Calculated properties

Ti3VCo2 in P4/mmm
functional: r2SCAN
wavelength (dip in reflectance): 490 nm
reflectance (dip in reflectance): 51 %

Fe6AlSn in P4/mmm
functional: r2SCAN
wavelength (dip in reflectance): 460 nm
reflectance (dip in reflectance): 48 %

Sr2LaGe6 in P6/mmm
functional: r2SCAN
wavelength (dip in reflectance): 700 nm
reflectance (dip in reflectance): 51 %

Y5NiRu4 in P4/mmm
functional: r2SCAN
wavelength (dip in reflectance): 400 nm
reflectance (dip in reflectance): 37 %

spinel Yb2FeS4
functional: r2SCAN
wavelength (dip in reflectance): 390 nm
reflectance (dip in reflectance): 19 %

La6MgZn5 in Immm
functional: r2SCAN
wavelength (dip in reflectance): 650 nm
reflectance (dip in reflectance): 58 %

WNiRh in Imm2
functional: r2SCAN
wavelength (dip in reflectance): 420 nm
reflectance (dip in reflectance): 59 %

Ca2Zn2Ge in C2/m
functional: r2SCAN
wavelength (dip in reflectance): 550 nm
reflectance (dip in reflectance): 48 %

Ru2GeSi in P4/mmm
functional: r2SCAN
wavelength (dip in reflectance): 540 nm
reflectance (dip in reflectance): 43 %

TiPd3 in P63/mmc
functional: r2SCAN
wavelength (dip in reflectance): 530 nm
reflectance (dip in reflectance): 61 %

La2AgO4 in I4/mmm
functional: r2SCAN
wavelength (dip in reflectance): 610 nm
reflectance (dip in reflectance): 7 %

Tm4RhIn in F-43m
functional: r2SCAN
wavelength (dip in reflectance): 600 nm
reflectance (dip in reflectance): 45 %

Mg8Ir2Au in C2/m
functional: r2SCAN
wavelength (dip in reflectance): 520 nm
reflectance (dip in reflectance): 56 %

Sr2ScPd3As4 in P-4m2
functional: r2SCAN
wavelength (dip in reflectance): 700 nm
reflectance (dip in reflectance): 32 %

Rh2ZrIn in I4/mmm
functional: r2SCAN
wavelength (dip in reflectance): 500 nm
reflectance (dip in reflectance): 45 %

Sr3Rh4Al12 in P63/mmc
functional: r2SCAN
wavelength (dip in reflectance): 670 nm
reflectance (dip in reflectance): 42 %